r2SCAN+rVV10 gives La₂GeBr₂ in P-3m1 a hole mass (in the ab plane) of 1.2 m_e and a hole mass (along c) of 30 m_e.
DFT-r2SCAN gives PdCu₆Ga in P-6m2 a volume of 12.3 Å³/atom.